Calculated properties

Task: estimate the ωB97M-V/SMD//B3LYP-D4 result for the reaction Si(OH)3-Si(SiH3)3 + HF (Si-Si cleavage, aqueous, Si cluster model) (extra explicit waters: 3, etchant: 1 M, mechanism: associative) (remark: this method missed its lab check).
Answer: electronic energy of the reactant complex relative to the separated reactants -41.9 kJ/mol, electronic energy of the first transition state relative to the separated reactants (Si-F forms) -14.0 kJ/mol, electronic energy of the first intermediate relative to the separated reactants (adduct) -27.5 kJ/mol, electronic energy of the second transition state relative to the separated reactants (Si-Si breaks) -14.9 kJ/mol, electronic energy of the second intermediate relative to the separated reactants (with the bond broken and a new group on the center) -35.8 kJ/mol and electronic energy of the third transition state relative to the separated reactants (H transfer) -26.9 kJ/mol

Q: What does ωB97M-V/SMD//B3LYP-D4 give for the attack of aqueous OH⁻ on the SiGe cluster model Si(OH)3-Si(GeH3)3 with cleavage of the Si–Si bond (extra explicit waters: 3, etchant: 1 M, mechanism: associative) (remark: this method missed its lab check)?
A: The electronic energy of the reactant complex relative to the separated reactants is -101.7 kJ/mol, the electronic energy of the first transition state relative to the separated reactants (Si-O forms and H transfer) is -47.9 kJ/mol, the electronic energy of the first intermediate relative to the separated reactants (adduct) is -81.2 kJ/mol, the electronic energy of the second transition state relative to the separated reactants (Si-Si breaks) is -82.8 kJ/mol, the electronic energy of the second intermediate relative to the separated reactants (with the bond broken and a new group on the center) is -132.0 kJ/mol and the electronic energy of the third transition state relative to the separated reactants (H transfer) is -94.4 kJ/mol.

Q: What does ωB97M-V/SMD//B3LYP-D4 give for the wet chemical oxidation of the Cd-Se bond in CdSe (cluster model Cd(OH)(H2O)2-SeH) by aqueous Br2 (3 additional explicit water molecules, 1 M etchant, stepwise oxidation) (remark: this method missed its lab check; includes the metal's uptake of water; the metal may hold too few waters)?
A: The electronic energy of the reactant complex relative to the separated reactants is -74.3 kJ/mol, the electronic energy of the second intermediate relative to the separated reactants (with the bond whole and no new group other than water on the metal after the oxidant has split) is -165.2 kJ/mol, the electronic energy of the third intermediate relative to the separated reactants (with the bond whole and no new group other than water on the metal after the oxidant has split) is -176.2 kJ/mol, the electronic energy of the fourth transition state relative to the separated reactants (Cd-Br forms) is -174.9 kJ/mol, the electronic energy of the fourth intermediate relative to the separated reactants (with the bond whole and a new group other than water on the metal after the oxidant has split) is -193.3 kJ/mol and the electronic energy of the product complex relative to the separated reactants is -248.8 kJ/mol.

Q: What does ωB97M-V/SMD//B3LYP-D4 give for the aqueous oxidation of the Si-Si bond of SiH(NH2)2-SiH3 (a cluster model of silicon-rich nitride) by peracetic acid (3 additional explicit water molecules, 1 M etchant, stepwise oxidation) (remark: this method missed its lab check)?
A: The electronic energy of the reactant complex relative to the separated reactants is -37.4 kJ/mol, the electronic energy of the first transition state relative to the separated reactants (Si-O forms) is -37.6 kJ/mol, the electronic energy of the intermediate relative to the separated reactants (adduct) is -85.5 kJ/mol, the electronic energy of the second transition state relative to the separated reactants (2 Si-O bonds form, Si-Si breaks and O-O breaks) is -56.5 kJ/mol and the electronic energy of the product complex relative to the separated reactants is -670.5 kJ/mol.

Task: estimate the ωB97M-V/SMD//B3LYP-D4 result for the aqueous cleavage of the Si-O bond of Si-OH at a corner of the cage Si4O6, whose other corners bear H (a cluster model of SiO2) by water (associative reaction in pure water with 3 more waters included explicitly) (remark: this method missed its lab check).
Answer: electronic energy of the reactant complex relative to the separated reactants -37.8 kJ/mol, electronic energy of the first transition state relative to the separated reactants (Si-O forms) -17.9 kJ/mol, electronic energy of the first intermediate relative to the separated reactants (adduct) -27.8 kJ/mol, electronic energy of the second transition state relative to the separated reactants (H transfer) -11.9 kJ/mol, electronic energy of the second intermediate relative to the separated reactants (adduct) -10.8 kJ/mol and electronic energy of the third transition state relative to the separated reactants (H transfer) -11.6 kJ/mol

Q: What does ωB97M-V/SMD//B3LYP-D4 give for the aqueous cleavage of the Si-N bond of Si(SiH3)3-NHSiH3 (a cluster model of silicon-rich nitride) by water (helped by H3PO4) (3 extra explicit H2O, [etchant] = 1 M, direct route, no adduct) (remark: this method missed its lab check)?
A: The electronic energy of the reactant complex relative to the separated reactants is -32.5 kJ/mol, the electronic energy of the transition state relative to the separated reactants (Si-O forms, Si-N breaks and H transfer) is -22.4 kJ/mol and the electronic energy of the product complex relative to the separated reactants is -78.9 kJ/mol.

Task: estimate the ωB97M-V/SMD//B3LYP-D4 result for the aqueous cleavage of the Si-O bond of Si-OH at a corner of the cube Si8O12, whose other corners bear H (a cluster model of SiO2) by HF2⁻ (extra explicit waters: 3, etchant: 1 M, mechanism: associative) (remark: this method missed its lab check).
Answer: electronic energy of the reactant complex relative to the separated reactants -39.7 kJ/mol, electronic energy of the first transition state relative to the separated reactants (Si-F forms) -17.5 kJ/mol, electronic energy of the first intermediate relative to the separated reactants (adduct) -36.9 kJ/mol, electronic energy of the second transition state relative to the separated reactants (2 H transfers) -10.8 kJ/mol, electronic energy of the second intermediate relative to the separated reactants (adduct) -28.1 kJ/mol and electronic energy of the third transition state relative to the separated reactants (Si-O breaks) -16.9 kJ/mol

Q: What does ωB97M-V/SMD//B3LYP-D4 give for the aqueous cleavage of the Si-O bond of Si(OH)2-O in the ring Si(OH)2O(SiH2O) (a cluster model of strained SiO2) by H2PO4⁻ (3 further explicit waters, etchant at 1 mol/L, associative path) (remark: this method missed its lab check)?
A: The electronic energy of the reactant complex relative to the separated reactants is -58.7 kJ/mol, the electronic energy of the first transition state relative to the separated reactants (Si-O forms) is -53.9 kJ/mol, the electronic energy of the intermediate relative to the separated reactants (adduct) is -84.1 kJ/mol, the electronic energy of the second transition state relative to the separated reactants (Si-O breaks) is -70.5 kJ/mol and the electronic energy of the product complex relative to the separated reactants is -158.2 kJ/mol.